{"formula": "monoclinic Ba3Cu4Si4", "sg": "#12", "xc": "r2SCAN meta-GGA", "bare Drude plasma energy [eV]": 2.87, "lowest bare plasma energy over all polarisations [eV]": 2.55, "lowest plasmon frequency [eV]": 11.67, "quasi-static Q_LSPR (−ε1/ε2) at 633 nm": 0.25, "absorptance averaged over the solar spectrum in the opaque limit [%]": 49, "T_vis of a 10 nm film [%]": 46}